First-principles data

At the DFT (PBE) level, In$_{5}$P$_{4}$As (space group Imm2) (-1.5% axial strain in the [010] direction) shows a cell volume per atom of 26.9 Å3/atom.
At the PET-OMat-S (machine-learned potential) level, SrZnOsO4 (space group I4mm) (at 6 GPa) shows a cell volume per atom of 12.8 Å3/atom.